DFT results

Task: estimate the PET-OMAD-S (machine-learned potential) result for Ta substituting for Nb in L12 NbCo3 (space group Pm-3m) (1 in 8).
Answer: energy of substitution -0.3 eV

Task: estimate the r²SCAN result for a substitutional lead impurity at the indium site (next to 3 As and 1 P) in In5P2As3 (space group Cm) (1 in every 15 substituted).
Answer: energy of substitution 1.5 eV

Task: estimate the MACE-MPA-0 (machine-learned potential) result for a substitutional molybdenum impurity at the vanadium site in VRu2Fe (space group Fm-3m) (1 in every 8 substituted).
Answer: energy of substitution 1.0 eV

Q: What does SevenNet-l3i5 (machine-learned potential) give for a substitutional boron impurity at the silicon site in Ti2Pt2GeSi (space group R3m) (1 in every 4 substituted)?
A: The energy of substitution is 2.4 eV.

Task: estimate the rev-vdW-DF2 result for a substitutional manganese impurity at the antimony site (next to 6 Se) in GeSb2Se2Te2 (space group R3m) (1 in every 8 substituted).
Answer: energy of substitution 0.0 eV

Q: What does GGA-PBE give for Cu substituting for Zn in Na2ZnGeO4 (space group C2/m) (1 in 4)?
A: The energy of substitution is 1.9 eV.

Q: What does GGA-PBEsol give for a substitutional niobium impurity at the zirconium site in Sr2ZrTiO6 (space group I4/m) (1 in every 4 substituted)?
A: The energy of substitution is 1.9 eV.

Task: estimate the GGA-PBE result for Cd substituting for In in InNa3O2 (space group Pmmm) (1 in 4).
Answer: energy of substitution 0.1 eV

Task: estimate the PET-OMat-S (machine-learned potential) result for a substitutional sulfur impurity at the bromine site in Cs3Rb3Cl3IBr2 (space group Cmm2) (1 in every 6 substituted).
Answer: energy of substitution 2.7 eV

Task: estimate the GGA-PBEsol result for a substitutional barium impurity at the potassium site in perovskite potassium nickel trifluoride (1 in every 6 substituted).
Answer: energy of substitution -2.2 eV

Task: estimate the PBE+D3(BJ) result for a substitutional phosphorus impurity at the selenium site in TiSnS3Se (space group P3m1) (1 in every 4 substituted).
Answer: energy of substitution 1.7 eV

Q: What does r²SCAN give for a substitutional indium impurity at the tin site (next to 14 Li) in Li7Sn2 (space group Cmmm) (1 in every 8 substituted)?
A: The energy of substitution is 0.9 eV.

Task: estimate the PBEsol+D3(BJ) result for a substitutional tellurium impurity at the sulfur site (site 4 of 7) in Sn4S7Se (space group P1) (1 in every 14 substituted) (remark: doubtful: it includes the strain energy of another functional's geometry).
Answer: energy of substitution 1.0 eV

Q: What does PET-OMat-S (machine-learned potential) give for Ga substituting for Al in NaAlSi (space group P4/nmm) (under +0.75% of biaxial strain in the (001) plane, 1 in 8)?
A: The energy of substitution is 0.3 eV.

Task: estimate the MACE-MPA-0+D3(BJ) (machine-learned potential) result for a substitutional cadmium impurity at the indium site in zinc-blende indium phosphide (space group F-43m) (1 in every 16 substituted).
Answer: energy of substitution 0.3 eV

Q: What does DFT-LDA give for a substitutional selenium impurity at the antimony site in Al2AsSb (space group P-4m2) (1 in every 8 substituted) (remark: doubtful: it includes the strain energy of another functional's geometry)?
A: The energy of substitution is -0.2 eV.

Q: What does GGA-PBEsol give for a substitutional iron impurity at the chromium site in TiCrN2 (space group P4/mmm) (1 in every 8 substituted)?
A: The energy of substitution is 0.9 eV.

Q: What does PET-OMAD-S (machine-learned potential) give for a substitutional antimony impurity at the silicon site (site 1 of 5) in SnSi5Ge5C (space group Pm) (1 in every 10 substituted)?
A: The energy of substitution is -0.1 eV.

Task: estimate the DFT-LDA result for a substitutional vanadium impurity at the molybdenum site (site 1 of 2) in W2Mo2S3Se5 (space group P3m1) (1 in every 6 substituted) (remark: doubtful: it includes the strain energy of another functional's geometry).
Answer: energy of substitution -0.1 eV

Q: What does r²SCAN give for a substitutional indium impurity at the silicon site in MgZnSiO4 (space group Imma) (1 in every 8 substituted)?
A: The energy of substitution is 4.5 eV.

Task: estimate the GGA-PBEsol result for a substitutional nitrogen impurity at the oxygen site (next to 1 Pt and 2 Ru) in RuPtO4 (space group Cmmm) (1 in every 16 substituted).
Answer: energy of substitution 2.0 eV

Q: What does r²SCAN+D3(BJ)-ATM give for a substitutional phosphorus impurity at the sulfur site (site 2 of 3) in titanium trisulfide (space group P21/m) (1 in every 24 substituted) (remark: doubtful: it includes the strain energy of another functional's geometry)?
A: The energy of substitution is 2.4 eV.

Task: estimate the GGA-PBE result for a substitutional carbon impurity at the nitrogen site (site 2 of 4) in Si2GeN4 (space group P21/m) (1 in every 16 substituted).
Answer: energy of substitution 3.3 eV

Task: estimate the GGA-PBE result for Se substituting for S in alpha-MnS (space group Fm-3m) (1 in 16) (remark: not the ground state).
Answer: energy of substitution 0.4 eV

Q: What does PBE+D3(BJ) give for a substitutional iodine impurity at the tellurium site (site 1 of 2) in WMo3Se6Te2 (space group P3m1) (1 in every 6 substituted)?
A: The energy of substitution is 0.8 eV.

Task: estimate the PET-OMat-S (machine-learned potential) result for a substitutional thallium impurity at the rubidium site in CsRbSb2O6 (space group Fm-3m) (1 in every 4 substituted).
Answer: energy of substitution 1.6 eV

Task: estimate the MACE-MPA-0+D3(BJ) (machine-learned potential) result for a substitutional indium impurity at the germanium site (site 1 of 5) in Ge5SiN8 (space group Pm) (1 in every 10 substituted).
Answer: energy of substitution 2.3 eV

Q: What does GGA-PBEsol give for a substitutional oxygen impurity at the nitrogen site (site 2 of 4) in HfZr5N6 (space group P2/m) (1 in every 12 substituted)?
A: The energy of substitution is -1.3 eV.

Q: What does SevenNet-0 (machine-learned potential) give for a substitutional antimony impurity at the tantalum site in TaWN2 (space group Pmm2) (1 in every 8 substituted)?
A: The energy of substitution is 3.7 eV.

Q: What does r²SCAN+rVV10 give for Pb substituting for Au (site 1 of 2) in Cs4AgAu3O4 (space group Fmm2) (1 in 9) (remark: doubtful: it includes the strain energy of another functional's geometry)?
A: The energy of substitution is 0.7 eV.

Task: estimate the MACE-MPA-0 (machine-learned potential) result for a substitutional aluminum impurity at the silicon site in Be2SiGeAs4 (space group I-4) (1 in every 5 substituted).
Answer: energy of substitution -0.3 eV

Task: estimate the PET-OMat-S (machine-learned potential) result for a substitutional lead impurity at the aluminum site in lithium aluminum disulfide (space group R3m) (1 in every 7 substituted).
Answer: energy of substitution 2.1 eV